DFT results

crystal; symmetry; case; method; remark; result
amorphous oxide with a metal composition of In:Ga:Zn = 4:2:3; -; "Zn atom (bonded to 4 O; 2.97 Å from the defect) at interstitial H (charge -1; as a hydroxyl; nearest metals Zn at 2.4 Å, Ga at 2.5 Å, Zn at 3.0 Å, In at 3.2 Å and Ga at 3.3 Å)"; r2SCAN; "such values missed their lab check; a learned potential made the glass; it may ionize in a larger cell; metals trap two of the electrons, and in HSE06 such forms are almost never as stable as charge +1; includes a lasting rearrangement of the glass"; "C_Q (e²qQ/h) of ⁶⁷Zn 31.0 MHz; asymmetry parameter η of the electric field gradient tensor 0.30"
gaseous SiCpCl; -; name: chloro(cyclopentadienyl)silicon; PBE0-D3(BJ)//ωB97X-D3(BJ); not checked against measurements; "VIE 8.82 eV; adiabatic IE 7.92 eV; adiabatic electron affinity (anion optimises to a rearranged structure) 0.56 eV; anion VDE (rearranged anion structure) 1.38 eV"
amorphous SiO₂ with 4.1 OH/nm²; -; "reaction C4H10O3P* + H* → BuPO3H2 at a full inhibitor layer of butylphosphonic acid (bound by BuPO3H2 + OH* → PC4H10O3* + H2O; 3.4 per nm²), 1.45 nm² periodic slab model"; ωB97M-V//r2SCAN+rVV10; "r2SCAN+rVV10 missed its lab check on layers' densities and losses; one patch of a glass that a learned potential made; the slab has a lower form"; reaction barrier 2.33 eV
anatase TiO2; I41/amd; interstitial Ar; r2SCAN; the guest may have taken a host atom's site; QTAIM charge of the Ar atom with the defect in the +2 charge state -0.01 e
rutile germanium dioxide; -; F hopping between interstitial positions, path: the lowest for long-range travel along one line, charge +1; HSE06; "a rival form or path lies close; not checked against measurements"; "migration volume ΔV_m = ∂E_m/∂P -1.8 Å^3; slope of migration energy vs. tensile biaxial strain in the (001) plane 65 meV/%; lower limit over orientations of the slope of hopping barrier versus tensile strain, uniaxial loading along [100] 15 meV/%; maximum strain derivative of the migration barrier over orientations, uniaxial stress along [100] (tensile strain positive) 21 meV/%"
otherwise clean AlAs(110) surface; -; reaction Ga(CH3)2* → GaCH3* + CH3(g) (desorption of a radical) at a surface As atom, 1.36 nm² simulation cell; r2SCAN+rVV10; -; length of the Ga-C bond before it breaks 1.96 Å
a-In-Ga-O (cation ratio In:Ga = 3:1); -; "O vacancy (charge +1; the missing O was bonded to 3 In and 1 Ga; nearest metals In at 2.1 Å, In at 2.1 Å, Ga at 2.4 Å, In at 2.6 Å and In at 3.6 Å)"; HSE06 on r2SCAN geometries; "not checked against measurements; a learned potential made the glass; it may ionize in a larger cell; this form is never the stable one in HSE06"; "standard deviation σ of the entire In, Ga and H hyperfine pattern in ESR 264.9 mT; rms EPR linewidth ΔB_rms (whole pattern, In, Ga and H hyperfine structure, top-contributing nucleus left out) 88.5 mT; normalized participation ratio of the spin density (~180-atom cell) 0.054"
bare NiSi(010), in the setting Pnma, whose b is the shortest axis; -; H2 adsorbed, 1.13 nm² cell, gas at 10 Pa; transition-state theory on r2SCAN+rVV10; "not checked against measurements; the slab has a lower form"; common logarithm of the fraction of sites occupied by the intact molecule at equilibrium at 250 °C, disregarding reactions -7.4
amorphous oxide with a metal composition of In:Ga:Zn = 3:1:1; -; "O atom (bonded to 3 In and 1 Zn; 3.72 Å from the defect) at interstitial H (charge +1; as a hydroxyl; nearest metals In at 2.6 Å, In at 2.6 Å, In at 3.0 Å, Ga at 3.2 Å and In at 3.8 Å)"; LAK on r2SCAN geometries; "such values missed their lab check; a learned potential made the glass"; ¹⁷O quadrupolar coupling constant C_Q -1.94 MHz
(Al, Ta) co-doped monoclinic Hf₀.₅Zr₀.₅O₂ (P21/c) with 3.12% Al and 3.12% Ta on the cation sites; -; zero pressure, one Hf₁₅Zr₁₅AlTaO₆₄ SQS; r2SCAN+rVV10; not checked against measurements; mean high-frequency relative permittivity 4.73
MoOCl₄ adsorbed on the clean RuAl(110) surface; -; coverage 1.00 per nm², reacted: split into MoOCl3 (on Al and Ru) and Cl (on Al and Ru), 1 Mo-Cl bond opened; r2SCAN+rVV10; "this method missed its lab check; other products may be lower"; reactive chemisorption energy, gas-phase reference (negative = exothermic) -5.14 eV
an isolated pair of neutral Xe and Pb atoms; -; lowest electronic state found, spin-unrestricted; scalar-relativistic r2SCAN; -; "spin-squared expectation value ⟨S²⟩ at 2.6 Å 2.01; spin-squared expectation value ⟨S²⟩ at 2.8 Å 2.01; spin-squared expectation value ⟨S²⟩ at 3 Å 2.01; spin-squared expectation value ⟨S²⟩ at 3.25 Å 2.01"
tetragonal copper dialuminide; I4/mcm; unsupported 0.99-nm-thick nanosheet with (110) faces, made, 9-layer slab, Al-terminated on both sides, outermost Al–Al interlayer spacing 1.35 Å before relaxation, ordered N adlayer on the top surface at 4.9 atoms/nm²; RPBE on rescaled r2SCAN geometries; not checked against measurements; nitrogen adsorption energy ΔE_ads per adatom (referenced to ½ N₂, negative if favorable, without zero-point correction) -0.53 eV
tetragonal P42/nmc ZrO₂; -; unstrained; r2SCAN+rVV10; this method missed its lab check; "orientationally averaged static dielectric constant, clamped cell 48.7; lowest principal static dielectric constant at constant strain 18.2; median principal value of the static relative permittivity tensor, constant strain 63.4; largest principal static dielectric constant at fixed strain 64.4"
surface-bound SiBr₃I on (101̄1)-oriented hexagonal MoSi₂ with silicon termination; -; -; detailed balance with unit sticking on rev-vdW-DF2; this method missed its lab check on binding energies; "lg(k_des/s⁻¹) at T = 200 °C 11.5; lg(k_des/s⁻¹) at T = 300 °C 12.4; lg(k_des/s⁻¹) at T = 400 °C 13.0"
short-circuited CoAl(110)/Hf₀.₅Zr₀.₅O₂(001)/CoAl(110) capacitor with a ferroelectric Pca2_1 film; -; 8 cation layers thick, ordered alloy, CsCl-type CoAl strained to match the film, abrupt interfaces, single domain, polarization relative to cubic fluorite; PBEsol on r2SCAN+rVV10 geometries; "not checked against measurements; the electrode is strained by up to 6.9%; sensitive to spin"; normal component of the electric field within the film (negative if directed against the polarisation) 4.2 MV/cm